{"compound": "O on Bi's site in free-standing monolayer BiOCl", "method": "dielectric-dependent range-separated hybrid r²SCAN", "remark": "the same atoms are lower as another defect; such values missed their lab check", "(2+/0) charge transition level above the VBM [eV]": 0.80, "(2+/0) charge transition level below the CBM [eV]": 4.13, "(+2/0) charge transition level relative to the vacuum level [eV]": -8.01}
{"compound": "zinc-blende InSb", "space_group": "F-43m", "system": "Si on In's site", "method": "HSE06 + a hydrogenic model with r²SCAN's band mass", "remark": "an unsure finite-size correction; spin-orbit coupling matters here, and is left out; this method missed its lab check", "(+/0) charge transition level above the VBM [eV]": 0.36, "(+/0) charge transition level below the CBM [eV]": 0.00}
{"compound": "cadmium interstitial in amorphous Al2O3", "system": "most stable site in each amorphous cell, cell-averaged", "method": "HSE06 on r²SCAN geometries", "remark": "not checked against measurements; a learned potential made the glass", "(2+/0) charge transition level above the VBM [eV]": 3.49}
{"compound": "baddeleyite-type hafnium oxide", "system": "N at the O position (NO), energetically preferred configuration in each charge state", "method": "r²SCAN", "remark": "its two charges lie on unlike sites or axes; not checked against measurements", "(2+/−) charge transition level above the VBM [eV]": 0.93, "dε(+2/-1)/dP, referenced to the VBM [meV/GPa]": 1, "pressure coefficient of EC − ε(+2/-1) [meV/GPa]": 5}